rev-vdW-DF2 predicts that an ordered monolayer of the carboxylic acid C7H6O2 (R-COOH → RCOO* + ½ H2, R = phenyl) on bare RuAl(110) (3.19 molecules per nm², 2 per cell) (remark: r2SCAN+rVV10's magnetism here may be an artefact; a carboxylate has bent over, and binds through its carbon too; a ring has leant over, and binds through its carbons) has a mean number of adsorbate–substrate bonds of 6 per molecule, a mean bonding distance between oxygen in the molecule and aluminum in the surface of 1.96 Å, a mean bonding distance between carbon in the molecule and ruthenium in the surface of 2.30 Å and a mean bonding distance between oxygen in the molecule and ruthenium in the surface of 2.21 Å.